Calculated properties

When O interstitial in amorphous In-Ga-Zn-O (In:Ga:Zn = 1:2:1) (at a site where it rests at charge 0 as a peroxide ion, with O bonded to Zn at 2.03 Å, In at 2.17 Å, and O bonded to In at 2.18 Å, In at 2.25 Å, In at 2.52 Å) is calculated with HSE06 (remark: a learned potential made the glass; not checked against measurements, and a related check on crystals missed; a single hole may be bound too weakly; one site in one model), the charge-state transition level (0/1−) under the CBM is 1.18 eV, the charge-state transition level (1−/2−) under the CBM is 1.68 eV, the charge-state transition level (0/1−) referenced to the VBM is 1.55 eV and the charge-state transition level (1−/2−) referenced to the VBM is 1.05 eV.
We ran harmonic transition-state theory on optB88-vdW//rev-vdW-DF2 on the reaction SiClCH3* → SiCH3* + Cl* on Si-terminated C49-TiSi2(021) (axes a < c < b) (remark: the same calculation in rev-vdW-DF2 missed its lab check on barriers) and found that its decadic logarithm of the forward rate coefficient in s⁻¹ at 200 °C is 9.5, its decadic logarithm of the forward rate coefficient in s⁻¹ at 300 °C is 10.0, its decadic logarithm of the forward rate coefficient in s⁻¹ at 400 °C is 10.4 and its log10 kb (s⁻¹ per site, unit coverages) at 300 °C is 5.4.
When pseudomorphic In0.5Ga0.5P on GaAs(001) (interface 2) is calculated with HISS (remark: the alloy is an ordered stand-in; not checked against measurements), the conduction band offset (CBM of In0.5Ga0.5P less that of GaAs) is 0.14 eV.
We ran optB88-vdW//rev-vdW-DF2 on SiHCl adsorbed on Si-terminated tetragonal WSi2(112) (remark: the same calculation in rev-vdW-DF2 missed its lab check) and found that its formation energy taking SiH4(g), HCl(g) and H2(g) as reference states is -1.51 eV.
When a Zn atom (with a share of the trapped electrons; neighbours O at 2.02, 2.03 and 2.07 Å; nearest metal Ga at 2.63 Å; 1.59 Å from the defect) at an O vacancy holding one H (charge -1; as H on metal; the missing O was bonded to 1 Ga and 2 Zn; nearest metals Zn at 1.3 Å, Zn at 1.6 Å, Ga at 1.7 Å, In at 3.1 Å and Zn at 3.5 Å) in reduced-density amorphous InGaZnO4 (ρ = 5.24 g cm⁻³) is calculated with r2SCAN (remark: such values missed their lab check; a learned potential made the glass; metals trap two of the electrons, and in HSE06 such forms are almost never as stable as charge +1), the ⁶⁷Zn NMR quadrupolar coupling parameter C_Q is -14.5 MHz and the asymmetry parameter of the nuclear quadrupole interaction is 0.48.
When the substitutional-interstitial Al-N pair (Al on the Mo site) in molybdenum in Im-3m (108-site supercell) is calculated with r2SCAN (remark: not checked against measurements; the interaction reaches far, so further shells and periodic images may matter), the E_bind for the most energetically favourable geometry found (positive if bound) is 0.723 eV.
We ran transition-state theory on PBE0-D3(BJ) on r2SCAN+rVV10 geometries on one CO2 molecule in amorphous silicon oxycarbide with 9% C and no H (modelled as Si42C10O64) (remark: not checked against measurements; the glass is a bond-switching model; may hold only below about 10^3 Pa; for the intact gas, which may also react with the glass; uncertain by an order of magnitude or more; a real film may be far more permeable; in some cells one of the path's saddles is unconfirmed, so the barrier may be too low) and found that its log10 P (P in mol m⁻¹ s⁻¹ Pa⁻¹, dilute gas, 25 °C, median of 5 cells) is -23.6.
When Au_6 on single-layer MoS2 (unreacted with the surface) is calculated with rev-vdW-DF2 (remark: the same calculation in r2SCAN+rVV10 missed its lab check; the flat form isn't level), the energy of the heaped or upright form less the flat-lying form is -0.14 eV.
When a Zn atom (neighbours O at 1.93, 2.00, 2.03 and 2.08 Å; nearest metal Zn at 2.78 Å; 2.78 Å from the defect) at interstitial H (charge +1; as a hydroxyl; nearest metals Zn at 2.3 Å, In at 2.5 Å, Zn at 2.7 Å, Zn at 2.7 Å and Zn at 2.8 Å) in amorphous In-Zn oxide (In:Zn = 1:3) is calculated with LAK ΔSCF on r2SCAN geometries (remark: not checked against measurements; a learned potential made the glass; includes a lasting rearrangement of the glass; without the cell's charged background, about 0.2 eV higher per unit of positive charge), the zinc 2p core-level binding energy minus its mean value in the film without defects is -0.11 eV.
We ran RPBE//r2SCAN+rVV10 on the reaction O-Hf(C5H5)(NMe2)2* + H2O → O-Hf(C5H5)(NMe2)(OH)* + HNMe2 (co-reactant's ligand exchange; following O-H* + HfCp(NMe2)3 → O-Hf(C5H5)(NMe2)2* + HNMe2; the grafted Hf is bonded to one O of the surface) on amorphous Ta2O5 with 4.7 OH per nm² (1.27 nm² cell) (remark: not checked against measurements; one patch of a glass that a learned potential made) and found that its ΔE_ads before reaction (negative if bound) is -0.11 eV and its energy of reaction from isolated reactants to isolated products, at the best site identified is -0.86 eV.
We ran DD-PBE0 on HSE06 geometries on O on N's site next to a vacancy of Al in wurtzite AlN in P63mc (charge 0, spin 1, about Cs symmetry) and found that its total spin-up minus spin-down population of the Al atoms is 0.01 electrons, its total spin-up minus spin-down population of the N atoms is 1.99 electrons and its total spin-up minus spin-down population of the O atoms is 0.00 electrons.
We ran LAK on Zr2Al in I4/mcm (remark: not checked against measurements) and found that its product of bulk resistivity and electron mean free path for current along a, with constant mean free path is 16.4 ×10⁻¹⁶ Ω m², its ρλ along the c axis at constant λ is 10.1 ×10⁻¹⁶ Ω m² and its ρλ averaged over directions at constant λ is 13.6 ×10⁻¹⁶ Ω m².
We ran TASK on r2SCAN geometries on Tl-doped Ge (Fd-3m, 3.12 at.% substitutional Tl, 1.4×10²¹ cm⁻³) (periodic array of neutral dopants, at the undoped r2SCAN lattice, no spin-orbit coupling, conduction band edge taken at L) (remark: not checked against measurements) and found that its εv − εF for the undoped host with a jellium background at matched hole concentration is 0.540 eV.
We ran ωB97X-D3(BJ) on the ligand redistribution RhCl3(g) + AlI3(g) → RhCl2I(g) + AlClI2(g) (remark: a ground state's spin is unsure) and found that its length of the reacting Rh–Cl bond in the first reactant is 2.16 angstrom, its first-reactant Mayer bond order for the Rh–Cl bond that undergoes reaction is 1.09 and its Hirshfeld charge q_Rh in reactant 1 is 0.47 e.
We ran ωB97M-V//ωB97X-D3(BJ) on Ru(C4H6)⁻ formation from gaseous Ru(C6H6)(C4H6) by electron-induced dipolar dissociation with loss of C6H6⁺ (ligand: butadiene) (remark: not checked against measurements) and found that its thermodynamic threshold energy at 0 K is 11.79 eV.
We ran r2SCAN+rVV10 on MeSO3H adsorbed on amorphous SiO2 with 4.1 OH per nm² (coverage 0.69 per nm², intact) (remark: distant slab atoms move, so it may depend on the cell's size; one small patch, and a learned potential made the glass; the surface is metastable, as it has a lower form) and found that its Q_Bader(adsorbate), net is -0.02 e and its adsorbate-induced shift of the vacuum level is 0.32 eV.
When H interstitial in amorphous In-Ga-Zn-O (In:Ga:Zn = 1:1:2) (charge -1, as a hydroxyl whose O is bonded to Ga at 2.07 Å, In at 2.21 Å, In at 2.46 Å, with the next O 1.91 Å from H) is calculated with r2SCAN (remark: a learned potential made the glass; this method's wavenumbers just missed their lab check), the harmonic O–H bond-stretching wavenumber is 3347 cm⁻¹, the O-H bond length is 0.986 angstrom and the QB(H) is 0.61 e.
We ran harmonic transition-state theory on rev-vdW-DF2 on RuCl2(CO)(ads) → RuCl2(ads) + CO(ads) on Ru(0001) (remark: this method missed its lab check on barriers) and found that its decadic logarithm of the forward rate coefficient in s⁻¹ at 200 °C is 11.1, its decadic logarithm of the forward rate coefficient in s⁻¹ at 300 °C is 11.4, its decadic logarithm of the forward rate coefficient in s⁻¹ at 400 °C is 11.7 and its log10 kb (s⁻¹ per site, unit coverages) at 300 °C is 7.8.
When substitutional Al next to the O interstitial (Al_Si–O_i) in elemental silicon (charge 0, spin 1/2, about Cs symmetry, nucleus: Si with 4 Si at 2.35 to 2.36 Å, 5.74 Å from the atom with the most spin) is calculated with r2SCAN on HSE06 geometries (remark: this charge is never the stable one; probably depends on the cell's size; sensitive to the k-mesh), the ∫(ρ↑ − ρ↓) dV over the atom's Voronoi cell is 0.015 electrons.
We ran HSE06 on r2SCAN geometries on an In atom (bonded to 5 O; to 6 O without the defect; 2.38 Å from the defect) at an O vacancy (charge +2; the missing O was bonded to 2 In and 1 Ga; nearest metals Ga at 2.0 Å, Ga at 2.4 Å, In at 2.4 Å, In at 3.0 Å and Ga at 3.0 Å) in a-InGaZnO (In:Ga:Zn = 1:3:2) (remark: such values missed their lab check, which had only other elements; a learned potential made the glass; includes a lasting rearrangement of the glass) and found that its C_Q (e²qQ/h) of ¹¹⁵In is -140 MHz.
We ran harmonic transition-state theory on optB88-vdW//rev-vdW-DF2 on CHCHCCCHCHC(ads) → CCHCHC(ads) + CHCHC(ads) on Ir(211) (remark: the same calculation in rev-vdW-DF2 missed its lab check on barriers) and found that its decadic logarithm of the forward rate coefficient in s⁻¹ at 200 °C is -0.5, its decadic logarithm of the forward rate coefficient in s⁻¹ at 300 °C is 1.9, its decadic logarithm of the forward rate coefficient in s⁻¹ at 400 °C is 3.6 and its log10 kb (s⁻¹ per site, unit coverages) at 300 °C is -3.9.
When the gas-phase reaction NbOCl3 → NbCl3 + O is calculated with r2SCAN+rVV10//PBE0-D3(BJ) (remark: not checked against measurements), the ΔrH(298 K) is 751.2 kJ/mol.
When a free-standing (100) nanofilm (thickness 1.02 nm) of ruthenium monosilicide in Pm-3m (7 atomic layers, both faces Si-terminated) is calculated with PBEsol on rescaled r2SCAN geometries (remark: functionals differ widely on its moments), the density of states at the Fermi level is 0.648 states/(eV atom).
We ran r2SCAN on HSE06 geometries on a Ga vacancy (VGa) in gallium(III) phosphide (charge -1, spin 1, about C3v symmetry, nucleus: Ga with 4 P at 2.34 to 2.37 Å, 2.34 Å from the atom with the most spin, mean of 3 alike) (remark: the isotropic part lacks core polarization; in a test radical the isotropic part was over 25% off the all-electron value) and found that its gallium-69 contact hyperfine constant is -21.1 MHz and its axial hyperfine coupling constant b of ⁶⁹Ga (with A∥ = a + 2b) is 0.70 MHz.
We ran r2SCAN+rVV10 on wurtzite Ga0.75Sc0.25N with B on 4.17% of the cation sites (stress-free, one quasi-random Ga34Sc12B2N48 cell) and found that its effective coordination number of Ga is 4.0, its average bond length of Ga is 1.953 angstrom, its effective coordination number of Sc is 4.0, its average bond length of Sc is 2.071 angstrom, its effective coordination number of B is 3.9 and its average bond length of B is 1.659 angstrom.
We ran r2SCAN+rVV10 on Ir_4 on single-layer WSe2 (lowest flat-lying form) and found that its shortest Ir-Ir internuclear distance in the cluster is 2.43 angstrom, its closest contact with a surface Se atom is 2.30 angstrom, its qB(cluster) is -0.12 e, its Hirshfeld-partitioned net spin moment on the supported cluster is 3.6 Bohr magnetons and its cluster–substrate binding energy excluding the relaxation of the detached cluster (positive = bound) is 3.20 eV.
When NH2⁻ formation from MoF4(NH2) by gas-phase DEA with loss of neutral MoF4 is calculated with PBE0-D3(BJ)//ωB97X-D3(BJ) (remark: not checked against measurements), the thermodynamic threshold energy at 0 K is 2.40 eV.
When one F atom replacing one O atom in amorphous In-Ga-Zn oxide (In:Ga:Zn atomic ratio 4:1:1) (at an O site originally bonded to Ga at 1.98 Å, In at 2.11 Å, In at 2.23 Å, In at 2.43 Å, Fermi level at the conduction band minimum, against ½F2 and ½O2) is calculated with HSE06 (relaxed in HSE06) (remark: a learned potential made the glass; not checked against measurements; one site in one model; includes a lasting rearrangement of the glass), the defect formation energy E^f[X^q] for q = -1 is 0.45 eV.
When the gas-phase dissociative electron attachment e⁻ + W(CO)4(NCMe) → W(CO)4⁻ + MeCN (NCMe: acetonitrile) is calculated with r2SCAN-D4//ωB97X-D3(BJ) (remark: not checked against measurements), the thermodynamic threshold energy at 0 K is -0.45 eV.
We ran HSE06 on Cr on Mg's site in MgO in Fm-3m and found that its shortest Cr–O bond length, q = +2 is 1.92 angstrom, its chromium displacement from the lattice site in the +2 charge state is 0.00 angstrom, its shortest Cr–O bond length, q = 0 is 2.09 angstrom and its chromium displacement from the lattice site in the 0 charge state is 0.00 angstrom.
We ran ωB97M-V//r2SCAN+rVV10 on the reaction Al(CO)* + 3 F* → Al vacancy + AlF3(CO)(g) at a top Al atom (originally bonded to 4 F and 2 O) on amorphous AlOF (in a rebuilt form of the surface, 1.39 nm² cell) (remark: not checked against measurements; a state may be metastable; one site of one small amorphous model) and found that its energy change on desorption of the etch product is 4.75 eV.
When antipolar orthorhombic (Pbca) Hf0.5Zr0.5O2 with Ga on 6.25% of the cation sites and Ta on 6.25% of the cation sites (stress-free, one quasi-random Hf14Zr14Ga2Ta2O64 cell) is calculated with HSE06 on r2SCAN+rVV10 geometries (remark: not checked against measurements), the HOMO energy relative to the polar Pca2_1 phase, anion-aligned is -0.08 eV and the conduction-band offset relative to the polar Pca21 phase (anion-aligned) is -0.16 eV.